DFT results

Compound, Space group, Theory, Refractive index at long wavelengths, Electronic permittivity, Refractive index at 589 nm, Birefringence at long wavelengths, Birefringence at 589 nm, Abbe number
Hg3HfSe2Cl6, "P21/c, no. 14", r2SCAN+rVV10 shifted to the HSE06 gap, 2.18, 4.77, 2.28, 0.112, 0.133, 17
C7H14O6P2, "C2/c, no. 15", r2SCAN+rVV10 shifted to the HSE06 gap, 1.56, 2.44, 1.57, 0.030, 0.031, 77